- (0001)-oriented hexagonal La₂O₃ with a hydroxylated surface carrying 10.0 OH sites per nm², surface O atom (bonded to H and 2 La; 0.2 Å above the adsorbate-free surface's top heavy atom) beside reacted XeF2 (split into Xe (with no bond to the surface) and 2 × F (on La)), θ = 0.83 nm⁻²: r2SCAN ΔSCF on r2SCAN+rVV10 geometries (remark: its lab check passed, but had no case like this; one of several forms of this termination; the surface is metastable, as it has a lower form; the substrate's O line converged slowly; other products may be lower) ΔBE_initial(O 1s) vs. substrate peak 0.59 eV
- amorphous Al₂O₃ film on amorphous InGaZn₄O₇, O atom (bonded to 2 Zn at 1.89 to 1.93 Å and 1 In at 2.01 Å; 6.0 Å from the defect's centre; 6.3 Å into the amorphous InGaZn4O7 from the interface) at N on O's site with added H (charge +5; spin moment 1 μB; 6.7 Å into the amorphous InGaZn4O7 from the interface) in a stack: PBEsol ΔSCF on HSE06 geometries (remark: atoms' shifts narrowly missed their lab check; one small model of the interface; includes a wider rearrangement of the stack; an unsure alignment; atoms move off their sites) O 1s chemical shift due to initial-state effects, relative to the same atom in the defect-free system 0.32 eV, O 1s ΔBE, final-state part (with defect minus without, same atom) 0.06 eV
- bare (111) slab of bixbyite-phase Y₂O₃, O atom (bonded to Mo) of intact adsorbed MoO2Cl2, θ = 0.52 nm⁻²: r2SCAN ΔSCF on r2SCAN+rVV10 geometries (remark: not checked against measurements; partly dissociated, with a bond stretched by over 18%; at best metastable, as a reacted form is lower) initial-state contribution to the O 1s core-level shift relative to O bonded to Mo in gas-phase MoO₂Cl₂ -0.83 eV
- amorphous HfO₂ film on amorphous Al₂O₃, O atom (bonded to 4 Hf at 2.11 to 2.59 Å; 4.5 Å from the defect's centre; 3.4 Å into the amorphous HfO2 from the other interface) at an O vacancy (charge +1; spin moment 1 μB; 4.1 Å into the amorphous HfO2 from the interface) in a stack: PBEsol ΔSCF on HSE06 geometries (remark: atoms' shifts narrowly missed their lab check; one small model of the interface; includes a wider rearrangement of the stack) O 1s chemical shift due to initial-state effects, relative to the same atom in the defect-free system 0.27 eV, O 1s ΔBE, final-state part (with defect minus without, same atom) -0.08 eV
- (0001)-oriented β-Si₃N₄ with surface concentrations of 6.0 × 10¹⁴ NH₂/cm² and 6.0 × 10¹⁴ NH/cm², O atom (in a molecule with no bond to the surface; bonded to H and O; donating an H bond to N; one of 2 alike) of intact adsorbed H2O2, θ = 0.67 nm⁻²: r2SCAN ΔSCF on r2SCAN+rVV10 geometries (remark: not checked against measurements) initial-state effect on the oxygen 1s binding-energy shift with respect to O bound to H and O in gas-phase H₂O₂ -1.93 eV
- (101)-oriented α-cristobalite SiO₂ with a single-silanol surface concentration of 4.9 × 10¹⁴ cm⁻², O atom (in C9H17N2O3Ti; bonded to C and O) of the adsorbed product of the step O-Ti(C5H5)(NMe2)2* + O3 → O-Ti(NMe2)2(C5H5O3)* (earlier: TiCp(NMe2)3 binds at O-H and loses NMe2 as HNMe2), θ = 0.61 nm⁻²: r2SCAN ΔSCF on r2SCAN+rVV10 geometries (remark: its lab check passed, but had no case like this; the product may have lower forms) ΔBE_initial(O 1s) vs. substrate peak 1.81 eV
- zinc-blende ZnS(110) with 1 H₂S per top Zn (⅓ dissociated into SH and H), O atom (in HO2; bonded to H and O; donating an H bond to S) of reacted O3 (split into HO2 (with H from the slab, on S) and HOS (with SH from the slab, on Zn)), θ = 0.82 nm⁻²: r2SCAN ΔSCF on r2SCAN+rVV10 geometries (remark: not checked against measurements; the surface is metastable, as it has a lower form; other products may be lower) initial-state part of the O 1s shift (relative to O bonded to 2 O in gaseous O3) -6.32 eV
- aminated m-HfO₂(001) with 3.8 bridging NH₂/nm² and 3.8 bridging OH/nm², O atom (bonded to 2 O) of intact adsorbed O3, θ = 0.95 nm⁻²: r2SCAN ΔSCF on r2SCAN+rVV10 geometries (remark: not checked against measurements; the surface is metastable, as it has a lower form; at best metastable, as a reacted form is lower; a bond of the surface opens) initial-state part of the O 1s shift (relative to O bonded to 2 O in gaseous O3) -5.92 eV
- pristine InP (110) facet, O atom (bonded to Ru, and to In of the surface; one of 2 alike) of intact adsorbed RuO4, θ = 0.68 nm⁻²: r2SCAN ΔSCF on r2SCAN+rVV10 geometries (remark: not checked against measurements; partly dissociated, with a bond stretched by over 18%; at best metastable, as a reacted form is lower) initial-state contribution to the O 1s core-level shift relative to O bonded to Ru in gas-phase RuO₄ -1.79 eV
- amorphous Al2O3 on amorphous In3GaZn2O8, O atom (bonded to 1 H at 0.98 Å, 1 Ga at 1.97 Å, 1 Zn at 2.02 Å and 1 In at 2.42 Å; bonded to the added H; 1.6 Å into the amorphous In3GaZn2O8 from the interface) at an In vacancy with added H (charge +1; spin moment 1 μB; 1.6 Å into the amorphous In3GaZn2O8 from the interface) in a stack: PBEsol ΔSCF on HSE06 geometries (remark: atoms' shifts narrowly missed their lab check; one small model of the interface; the passivant doesn't stay bonded at the defect) O 1s chemical shift due to initial-state effects, relative to the same atom in the defect-free system 1.56 eV, O 1s ΔBE, final-state part (with defect minus without, same atom) 0.52 eV
- Ge(100)-(2×1), with one Cl on each dimer atom, O atom (in O4Ru; bonded to Ru, and to Ge of the surface; one of 2 alike) of reacted RuO4 (inserted into a surface bond), coverage 0.78 per nm²: r2SCAN ΔSCF on r2SCAN+rVV10 geometries (remark: not checked against measurements; other products may be lower) initial-state contribution to the O 1s core-level shift relative to O bonded to Ru in gas-phase RuO₄ -1.02 eV
- bare (111) slab of bixbyite-phase In₂O₃, surface O atom (bonded to Mo of the adsorbate; 3.4 Å above the adsorbate-free surface's top heavy atom) beside reacted MoF6 (split into F5MoO (with O from the slab, on In) and F (on In)), θ = 0.56 nm⁻²: r2SCAN ΔSCF on r2SCAN+rVV10 geometries (remark: its lab check passed, but had no case like this; other products may be lower) ΔBE_initial(O 1s) vs. substrate peak 2.35 eV
- (001)-oriented monoclinic HfO₂ on amorphous SiO₂, O atom (bonded to 2 Si at 1.62 to 1.66 Å with an angle of 118°; 5.2 Å from the defect's centre; 1.2 Å into the amorphous SiO2 from the interface) at an O vacancy (charge -1; spin moment 1 μB; 2.5 Å into the monoclinic HfO2 from the interface) in a stack: PBEsol ΔSCF on HSE06 geometries (remark: atoms' shifts narrowly missed their lab check; one small model of the interface) O 1s chemical shift due to initial-state effects, relative to the same atom in the defect-free system -0.24 eV, O 1s ΔBE, final-state part (with defect minus without, same atom) 0.00 eV